{"formula": "TiAl/AlGaAs2(110) interface", "xc": "DFT (r2SCAN)", "interface energy E_int [J/m2]": 0.00726}